r2SCAN+U and HSE06 run on orthorhombic Sr₄MnRuO₈ (Cmmm) finished: highest polar longitudinal frequency = 752 cm-1
r²SCAN run on monoclinic SrAlTaO₅ (C2/c) finished: highest polar longitudinal frequency = 865 cm-1
r²SCAN run on cubic rubidium auride (Pm3̄m) finished: highest polar longitudinal frequency = 90 cm-1
r2SCAN and r2SCAN+rVV10 run on tetragonal Tl₆SCl₄ (P4/mnc) finished: highest polar longitudinal frequency = 242 cm-1
r2SCAN and HSE06 run on Er2CuB4O10 (P21/c) finished: highest polar longitudinal frequency = 1301 cm-1
r²SCAN run on kyawthuite (bismuth antimonate) (C2/c) finished: highest polar longitudinal frequency = 750 cm-1
r2SCAN+U and HSE06 run on orthorhombic RbFeCl₃·2H₂O (Pcca) finished: highest polar longitudinal frequency = 3545 cm-1
r²SCAN run on tetragonal rubidium lanthanum tantalate (P4/mmm) finished: highest polar longitudinal frequency = 923 cm-1
r2SCAN+U and HSE06 run on graftonite-type manganese(II) phosphate (P2₁/c) finished: highest polar longitudinal frequency = 1141 cm-1
r2SCAN and r2SCAN+rVV10 run on trigonal SrMg₅Sb₄ (P3̄m1) finished: highest polar longitudinal frequency = 263 cm-1
r2SCAN and r2SCAN+rVV10 run on monoclinic BaAg₂SiSe₂S₂ (C2) finished: highest polar longitudinal frequency = 534 cm-1
r2SCAN+U and HSE06 run on monoclinic Sr₂YWO₆ (C2/m) finished: highest polar longitudinal frequency = 749 cm-1
r2SCAN and r2SCAN+rVV10 run on BiTeI (P3m1) finished: highest polar longitudinal frequency = 156 cm-1
r²SCAN run on LaMoN3 (R3c) finished: highest polar longitudinal frequency = 824 cm-1
r2SCAN and r2SCAN+rVV10 run on monoclinic hafnium trisulfide (P2₁/m) finished: highest polar longitudinal frequency = 531 cm-1
r2SCAN and r2SCAN+rVV10 run on tetragonal Bi₂OS₂ (P4/nmm) finished: highest polar longitudinal frequency = 513 cm-1